Hf2NbZr3C3N3 (P31m) | RPBE (remark: doubtful: it includes the strain energy of another functional's geometry) | energy of mixing from HfZrCN and NbZrCN in the P3m1 structure: 7.565 meV/atom